DFT results

Rb2KCu3As2 in R-3m was studied in r2SCAN, where its heat of formation equals -0.4 eV atom⁻¹.

Ag4SbBi in F-43m was studied in SevenNet-l3i5 (machine-learned potential) (remark: without LO-TO splitting), where its maximum zone-center phonon frequency (no LO-TO splitting) equals 200 cm^-1.